F absorbed interstitially just under the Si-terminated (112) surface of MoSi<sub>2</sub> (tetragonal), F coverage 4.8 atoms/nm² (4 per cell), most weakly bound atom at its most stable subsurface site within 2.15 Å of the surface, the rest staying adsorbed / rev-vdW-DF2 (remark: a host atom moved far off its site) / max. host atom displacement (combined effect of all F in the cell): 1.32 Å / substrate deformation energy per supercell caused by all its F atoms: 1.99 eV